DFT results

Mg1 O1, N incorporated on the O sublattice (NO), 1 × 10^20 defects per cm^3, each with charge +1 and 2 unpaired electrons, no phonon scattering by free carriers by PBEsol (partly with r2SCAN force constants) + T-matrix and Boltzmann transport (remark: the same calculation in r2SCAN missed its lab check on dopants that give free carriers; the defect's scattering is probably a little low; leaves out scattering by the defect's spin or reorientation; sensitive to a small gap between the defect's levels) => lattice thermal conductivity κ_L at 300 K including only the force-constant perturbation of the defect 36.2 W/mK
AlSb (F-43m), In on Al's site, neutral by HSE06 (partly with r2SCAN force constants) + T-matrix and Boltzmann transport (remark: the same calculation in r2SCAN missed its lab check) => lattice contribution to the thermal conductivity at 300 K with 1 × 10¹⁷ defects per cm³ 68.4 W/mK, phononic thermal conductivity at 300 K with 1 × 10¹⁸ defects per cubic centimeter 67.1 W/mK, lattice heat conductivity for 1 × 10¹⁹ defects per cubic centimeter at 300 K 58.3 W/mK, lattice thermal conductivity at 300 K for a defect concentration of 1 × 10²⁰ cm⁻³ 34.0 W/mK, κ_ph (T = 300 K, n_def = 1 × 10²¹ cm⁻³) 13.6 W/mK